First-principles data

According to r2SCAN meta-GGA, Zn at the Σ5 (210)/[001] symmetric tilt GB in body-centred cubic Mo (most stable site, one solute atom per 0.89 nm²) has a smallest Zn-Mo spacing around the Zn solute of 2.52 Å, a net atomic charge of the Zn solute (Bader) of -0.38 e and a Voronoi cell volume of the Zn solute of 14.9 Å^3.